## Mg2TaN3 (Cmc21)
Boltzmann equation in r²SCAN+rVV10 results
r2SCAN BTE coherent share of κ_lat at room temperature: 0.44 %
max/min LTC anisotropy at room temperature (DFT-r2SCAN + BTE): 1.19
lattice thermal conductivity along the least conductive direction at room temperature (BTE, r2SCAN): 31.73 W/(m·K)
mean relative phonon linewidth at room temperature (BTE, r2SCAN): 0.60 %
orientation-averaged phonon thermal conductivity at room temperature from r²SCAN Boltzmann transport calculations: 33.76 W/(m·K)

## tin sulfide SnS2 (Fd-3m), gap: G0W0, wavelength: 248, period: 100, width: 30, height: 150
r²SCAN with the gap of G₀W₀@r²SCAN, with independent particles results
real part of the film's complex refractive index at 248 nm: 3.51
optical constant k of the film at 248 nm: 0.85

## Ca2InSbN4 (Pmn21)
r2SCAN meta-GGA results
volumetric mass density: 4.67 g cm⁻³
signed distance to the hull of all other phases (positive above): 105 meV/atom
cohesive energy Ec: 4.03 eV per atom

## scheelite CaWO4(112) surface
r2SCAN meta-GGA results
surface energy σ: 0.67 J m-2